Q: What does HSE06 give for Ni5Ag2Sb (I4/mmm)?
A: The density of electronic states g(E) within roughly 0.2 eV on either side of the Fermi level is 0.403 states/eV per atom.